compound; case; method; remark; result
uncovered (0001) face of ruthenium; "C atom (in C5H7CuO2; bonded to O and 2 C; one of 2 alike) of the adsorbed product of the step Cu(acac)2 → Cu(acac)* + acac*, adsorbed at an areal density of 0.99/nm²"; PBEsol ΔSCF on r²SCAN+rVV10 geometries; "not checked against measurements; the product may have lower forms"; ΔBE(C 1s) vs. C bonded to 4 H in gas-phase CH4, after adding the work function Φ of the adsorbate-free surface 0.10 eV
non-crystalline InGaZnO4; "O atom (bonded to 2 Ga and 2 Zn; 3.74 Å from the defect) at an O vacancy holding one H (charge +1; as H on metal; the missing O was bonded to 1 In, 1 Ga and 1 Zn; nearest metals Ga at 2.0 Å, In at 2.3 Å, Zn at 2.5 Å, Ga at 2.8 Å and Ga at 3.2 Å)"; DFT-r2SCAN; "such values missed their lab check; a learned potential made the glass"; "nuclear quadrupole coupling constant C_Q of ¹⁷O -3.04 MHz; EFG tensor asymmetry 0.88"
α-cristobalite SiO2(101) with 4.9 single silanols per nm²; etch step (*O)3Si(SH) + HF(g) + H2O(g) → (*O)3SiF + H2O(g) + H2S(g) (HF replacing SH, with H2O as the proton's relay), 1.63 nm² cell; HSE06-D3(BJ)//r²SCAN+rVV10; r2SCAN+rVV10 missed its lab check on barriers; "forward barrier from the adsorbed state 1.35 eV; transition-state energy minus the sum of the isolated reactant energies 0.09 eV; ΔE‡_rev (adsorbed products → TS) 1.66 eV"
Si DB backed by three Si atoms near the Si(001)/Al2O3 interface; 0.9 Å into the Si from interface 1, the upper (001) face of Si against Al2O3, total charge 0, reaction: Si• + HF → Si-F + H; DFT-r2SCAN; "one path at one site in one model; the start was held apart, and is no minimum; the released atom ends up bonded, not free; the path dips below its start; not checked against measurements"; ΔE_rxn 0.08 eV
gaseous TeOF2; name: difluorooxotellurium; ωB97X-D3(BJ); -; "ω_1 (harmonic, 6 modes in ascending order) 215 cm-1; ω_2 (harmonic, 6 modes in ascending order) 242 cm-1; ω_3 (harmonic, 6 modes in ascending order) 290 cm-1; ω_4 (harmonic, 6 modes in ascending order) 639 cm-1; ω_5 (harmonic, 6 modes in ascending order) 661 cm-1; ω_6 (harmonic, 6 modes in ascending order) 986 cm-1"
N on O's site in amorphous In-Ga oxide (In:Ga = 1:2); charge -1, as a nitride ion, with N bonded to Ga at 1.86 Å, In at 2.09 Å, In at 2.21 Å, In at 2.27 Å; DFT-r2SCAN; a learned potential made the glass; "highest harmonic frequency from a partial Hessian of the defect atoms only 700 cm-1; Bader charge of that N -1.54 e"
clean (110) facet of Mo; "reaction MoO2Cl2 → MoOCl2* + O* at a full inhibitor layer of thiophene (bound by thiophene → C4H4S*; 2.6 per nm²), lateral cell area 1.54 nm², under 10 Pa of gas"; transition-state theory on r²SCAN+rVV10; "not checked against measurements; with estimated vibrations"; "k_B T² d ln k/dT for the reaction from the adsorbed state at 400 °C 0.85 eV; log10(ν / s⁻¹) of the reaction out of the adsorbed state at 400 °C 13.2; log10 of the first-order rate constant for reaction of the adsorbed species, in s⁻¹, at 400 °C 6.9; log10(k_−1/s⁻¹) for the reverse step at 400 °C 12.5; log10 of the site-normalised forward rate (s⁻¹) at 400 °C, reverse step neglected 4.2"
vapor-phase SiH2Cl2 addition to WO2Cl2 producing WO(SiH2ClO)Cl3; -; ωB97X-D3(BJ); -; "singlet TS entropy relative to isolated reactants (T = 298 K, p = 1 bar) -179.8 J/(mol K); vibrational zero-point component of Δ‡H on the singlet PES referenced to the separated reactants 3.6 kJ/mol"
Rh(111) bearing 4.0 terrace Br per nm²; etch step *RhBr + *Br → RhBr2(g) (the Rh is an adatom, and takes Br from the terrace), 0.99 nm² supercell; r²SCAN+rVV10; "another form of the site takes a further ligand with no barrier; r2SCAN+rVV10's magnetism here may be an artefact"; ΔZPE of the barrier 0.00 eV
encounter complex in the gas-phase protolytic reaction of SiF4 with N2H4 yielding SiF3NHNH2 and HF; calculated as a singlet; ωB97X-D3(BJ); -; "Si–F distance (bond broken in the reaction) 1.61 angstrom; Si-F MBO (bond broken on reaction) 1.05; H–N distance (bond broken in the reaction) 1.02 angstrom; H-N MBO (bond broken on reaction) 0.98; distance between the Si and N atoms that become bonded in the reaction 2.04 angstrom; Si–N Mayer BO (bond made in the reaction) 0.70"
non-crystalline In2O3; "In atom (bonded to 5 O; 3.13 Å from the defect) at an O vacancy (charge 0; the missing O was bonded to 3 In; nearest metals In at 1.9 Å, In at 2.4 Å, In at 3.1 Å, In at 3.7 Å and In at 3.8 Å)"; DFT-r2SCAN; "such values missed their lab check, which had only other elements; a learned potential made the glass; the structure isn't a minimum in HSE06; it may ionize in a larger cell; includes a lasting rearrangement of the glass"; "indium-115 quadrupolar coupling C_Q 328 MHz; EFG tensor asymmetry 0.85"
pristine β-Si3N4(10-10); etch step SF4(g) → F (on 1 Si) + SF3 (on 2 N), with the surface's N-Si and N-Si parted (SF4 breaking its S-F bond), cell area 1.32 nm²; r²SCAN+rVV10; -; "slab valence band maximum (VBM) including surface states, relative to vacuum, before reaction -5.13 eV; slab conduction band minimum (CBM) including surface states, relative to vacuum, before reaction -3.27 eV; Δμ_⊥ per cell (initial surface → adsorbed products, outward positive) -0.18 e Å"